r2SCAN+rVV10 gives a (114) slab of alpha-mercury(II) iodide (P4₂/nmc) (I termination above Hg, from the bulk band edges) a valence band maximum below the vacuum level of 6.50 eV.
DFT-HSE06 gives the Sb_Te defect in zinc-blende magnesium telluride (remark: further charges may be stable) a trap level Et − Ev (+3/+1) of 0.08 eV, a trap depth Ec − Et (+3/+1) of 3.26 eV, a trap level Et − Ev (+1/0) of 0.73 eV, a trap depth Ec − Et (+1/0) of 2.60 eV, a trap level Et − Ev (0/-1) of 1.21 eV and a trap depth Ec − Et (0/-1) of 2.12 eV.